First-principles data

When randomly placed Mo vacancies in Mo2N in I41/amd (12.0 per 100 lattice sites, or 18% of the Mo sites) is calculated with r²SCAN on PBEsol geometries (remark: the perfect host distorts too; even the perfect host changes shape in PBEsol, so it may not keep this structure), the rough share of the projected density of states at the Fermi level (on Mo) is 93 % and the rough share of the projected density of states at the Fermi level (on N) is 7 %. We ran transition-state theory on rev-vdW-DF2//r²SCAN+rVV10 on (cyclopentadienyl)tris(dimethylamido)zirconium adsorbed on amorphous Si3N4 with surface densities of 4.3 NH2 and 4.3 NH per nm² (slab cell with a surface area of 1.16 nm²) (remark: not checked against measurements; one patch of a glass that a learned potential made; the slab has a lower form) and found that its Arrhenius activation energy of molecular desorption (250 °C) is 0.86 eV, its log10 of the rate constant of molecular desorption in s⁻¹ (150 °C) is 8.8, its log10 of the rate constant of molecular desorption in s⁻¹ (250 °C) is 10.8, its log10 of the rate constant of molecular desorption in s⁻¹ (350 °C) is 12.1 and its log10 of the rate constant of molecular desorption in s⁻¹ (450 °C) is 13.0.